DFT results

At the PET-OMat-S (machine-learned potential) level, SnTi<sub>3</sub>O<sub>8</sub> (P2) (under uniaxial strain of +1.5% in the [100] direction) shows an elastic strain energy of 1.308 meV atom⁻¹ and a σ (uniaxial, tension positive) of 2.578 GPa.

At the SevenNet-0 (machine-learned potential) level, Fe<sub>6</sub>MoTi<sub>5</sub> (Immm) (under uniaxial strain of +2.4% in the [100] direction) (remark: doubtful: it relaxed to a cell whose proportions differ from the given one's by over 8%) shows an elastic strain energy of 2.748 meV atom⁻¹ and a σ (uniaxial, tension positive) of 3.229 GPa.

At the PBEsol level, Cu<sub>5</sub>AgNi<sub>2</sub> (C2/m) (+2% equibiaxial strain in (010), other strain components zero) (remark: doubtful) shows an elastic strain energy of 10.68 meV atom⁻¹.

According to PET-OMat-S (machine-learned potential), Fe<sub>3</sub>B (I-42m) (+1.5% (001) biaxial strain) has an elastic strain energy of 4.452 meV atom⁻¹ and an average in-plane stress (tensile positive) of 4.857 GPa.